DFT results

Crystal  Symmetry  Functional  Result
Ca4Ni3Zn  Pmm2, orthorhombic  r2SCAN  unscreened Drude plasma frequency ħω_p 3.10 eV; minimum unscreened plasma energy over polarizations 1.95 eV; lowest bulk plasmon energy 6.14 eV; −Re(ε)/Im(ε) at a wavelength of 633 nm 0.23; percentage of solar radiation absorbed by an opaque slab 42 %; luminous transmittance of a 10 nm thick film 32 %
Ru2MnSi  P4/mmm, tetragonal  r2SCAN  unscreened Drude plasma frequency ħω_p 3.57 eV; minimum unscreened plasma energy over polarizations 3.50 eV; lowest bulk plasmon energy 20.85 eV; percentage of solar radiation absorbed by an opaque slab 47 %; luminous transmittance of a 10 nm thick film 20 %; hyperbolic spectral bandwidth Δ(ħω) 0.00 eV
La2Pt6P3  I41/amd, tetragonal  r2SCAN  unscreened Drude plasma frequency ħω_p 3.17 eV; minimum unscreened plasma energy over polarizations 1.06 eV; lowest bulk plasmon energy 13.66 eV; percentage of solar radiation absorbed by an opaque slab 49 %; luminous transmittance of a 10 nm thick film 32 %; hyperbolic spectral bandwidth Δ(ħω) 0.00 eV
Mo2RhPd  P4/mmm, tetragonal  r2SCAN  unscreened Drude plasma frequency ħω_p 6.26 eV; minimum unscreened plasma energy over polarizations 5.04 eV; lowest bulk plasmon energy 9.96 eV; −Re(ε)/Im(ε) at a wavelength of 633 nm 0.19; percentage of solar radiation absorbed by an opaque slab 31 %; luminous transmittance of a 10 nm thick film 10 %
LaNi4Ir  Cmmm, orthorhombic  r2SCAN  unscreened Drude plasma frequency ħω_p 3.82 eV; minimum unscreened plasma energy over polarizations 3.21 eV; −Re(ε)/Im(ε) at a wavelength of 633 nm 0.26; percentage of solar radiation absorbed by an opaque slab 36 %; luminous transmittance of a 10 nm thick film 19 %; hyperbolic spectral bandwidth Δ(ħω) 0.00 eV
ScMg2Pd5  I4/mmm, tetragonal  r2SCAN  unscreened Drude plasma frequency ħω_p 4.36 eV; minimum unscreened plasma energy over polarizations 4.12 eV; lowest bulk plasmon energy 8.87 eV; percentage of solar radiation absorbed by an opaque slab 41 %; luminous transmittance of a 10 nm thick film 18 %; hyperbolic spectral bandwidth Δ(ħω) 0.00 eV
BaMn2C2  I4/mmm  r2SCAN  unscreened Drude plasma frequency ħω_p 2.55 eV; minimum unscreened plasma energy over polarizations 2.20 eV; lowest bulk plasmon energy 10.98 eV; percentage of solar radiation absorbed by an opaque slab 60 %; luminous transmittance of a 10 nm thick film 39 %; hyperbolic spectral bandwidth Δ(ħω) 0.00 eV
Hf3NiBe2Al3  P-62m, hexagonal  r2SCAN  unscreened Drude plasma frequency ħω_p 3.15 eV; minimum unscreened plasma energy over polarizations 3.06 eV; lowest bulk plasmon energy 16.81 eV; percentage of solar radiation absorbed by an opaque slab 45 %; luminous transmittance of a 10 nm thick film 18 %; hyperbolic spectral bandwidth Δ(ħω) 0.00 eV
LiBa2Ag4Al5  Amm2, orthorhombic  r2SCAN  unscreened Drude plasma frequency ħω_p 2.87 eV; minimum unscreened plasma energy over polarizations 2.75 eV; lowest bulk plasmon energy 10.44 eV; −Re(ε)/Im(ε) at a wavelength of 633 nm 0.10; percentage of solar radiation absorbed by an opaque slab 41 %; luminous transmittance of a 10 nm thick film 22 %
YbNiAl  P-62m, hexagonal  r2SCAN  unscreened Drude plasma frequency ħω_p 3.15 eV; minimum unscreened plasma energy over polarizations 2.62 eV; lowest bulk plasmon energy 15.33 eV; −Re(ε)/Im(ε) at a wavelength of 633 nm 0.31; percentage of solar radiation absorbed by an opaque slab 36 %; luminous transmittance of a 10 nm thick film 27 %
La4Te3  I-43d, cubic  r2SCAN+rVV10  unscreened Drude plasma frequency ħω_p 1.18 eV; lowest bulk plasmon energy 12.09 eV; −Re(ε)/Im(ε) at a wavelength of 633 nm 1.2; percentage of solar radiation absorbed by an opaque slab 43 %; luminous transmittance of a 10 nm thick film 65 %; average interband dielectric loss factor ε″ over the 800–2500 nm band 50
AcNiZn2  Cmcm, orthorhombic  r2SCAN  unscreened Drude plasma frequency ħω_p 4.13 eV; minimum unscreened plasma energy over polarizations 3.05 eV; lowest bulk plasmon energy 11.30 eV; −Re(ε)/Im(ε) at a wavelength of 633 nm 0.23; percentage of solar radiation absorbed by an opaque slab 37 %; luminous transmittance of a 10 nm thick film 23 %